Computed values

formula	symmetry	case	method	remark	maximum zone-center phonon frequency (no LO-TO splitting) [1/cm]
hexagonal Ti3Sn	-	-	MACE-MPA-0 (machine-learned potential)	without LO-TO splitting	212
Mg2LaZn2	I4/mmm	ε_biax = -1% in the (110) plane	r²SCAN	without LO-TO splitting	275